First-principles data

Calculations on the reaction O-H* + Hf(OiPr)4 → O-Hf(OiPr)3* + iPrOH (Hf(OiPr)4 = tetraisopropoxohafnium) at a full inhibitor layer of bis(dimethylamino)dimethylsilane (bound by SiMe2(NMe2)2 + H* → SiC4H12N* + C2H7N; 2.1 per nm²), less one molecule per cell, on amorphous SiO2 with 4.1 OH per nm² (1.45 nm² cell, gas at 10 Pa) with transition-state theory on HSE06-D3(BJ)//r²SCAN+rVV10 (remark: not checked against measurements; an unconfirmed saddle; crowded by its periodic images; one patch of a glass that a learned potential made; the reference layer relaxed to a lower form; the slab has a lower form; with estimated vibrations) yield an Arrhenius activation energy of the reaction from the adsorbed state at 250 °C of 0.22 eV and a log10 of the rate constant from the adsorbed state in s⁻¹ at 250 °C of 9.4. Calculations on the reaction N-H* + HfCl4 → N-HfCl3* + HCl at a full inhibitor layer of CF3COOH (bound by CF3COOH + NH2* → C2O2F3* + NH3; 3.4 per nm²), less one molecule per cell, on amorphous Si3N4 with 4.3 NH2 and 4.3 NH per nm² (1.16 nm² cell, gas at 10 Pa) with transition-state theory on rev-vdW-DF2//r²SCAN+rVV10 (remark: not checked against measurements; its edge-sharing tetrahedra may be unusually reactive; one patch of a glass that a learned potential made; the slab has a lower form; with estimated vibrations) yield an Arrhenius activation energy of the reaction from the adsorbed state at 250 °C of 0.91 eV, a log10 of the rate constant from the adsorbed state in s⁻¹ at 250 °C of 4.3, a log10 of the back-reaction rate constant in s⁻¹ at 250 °C of 11.4 and a log10 γ (γ = reaction probability per collision) at 250 °C of -6.1. With transition-state theory on r²SCAN+rVV10, we obtain for the reaction Ru(EtCp)(dmpd) → C14H19Ru* + H* (by C-H scission; Ru(EtCp)(dmpd) = (2,4-dimethylpentadienyl)(ethylcyclopentadienyl)ruthenium) at a full inhibitor layer of acetic acid (bound by AcOH → C2H3O2* + ½ H2; 7.6 per nm²), less one molecule per cell, on bare (0001) face of ruthenium (in-plane cell area 1.57 nm², pressure of the gas 10 Pa) (remark: not checked against measurements; with estimated vibrations) an Arrhenius activation energy of the reaction from the adsorbed state at 250 °C of 1.44 eV, a log10 of the prefactor of the reaction from the adsorbed state in s⁻¹ at 250 °C of 14.0, a log10 of the rate constant from the adsorbed state in s⁻¹ at 250 °C of 0.1 and a log10 γ (γ = reaction probability per collision) at 250 °C of -14.3.